At the DFT (r2SCAN) level, Ba2Pd9Sb3 (C2/c) (species: N2 O2) shows an exothermicity of the N₂ uptake reaction of 0.04 eV per molecule, a gravimetric N₂ uptake in the first step of 3.5 %, an exothermicity of the O₂ uptake reaction of 7.05 eV per molecule and a gravimetric O₂ uptake in the first step of 2.0 %.
At the DFT (r2SCAN) level, ThSi2-type YSi₂ (species: N2 O2) shows an exothermicity of the N₂ uptake reaction of 4.52 eV per molecule, a gravimetric N₂ uptake in the first step of 35.4 %, an exothermicity of the O₂ uptake reaction of 10.35 eV per molecule and a gravimetric O₂ uptake in the first step of 11.0 %.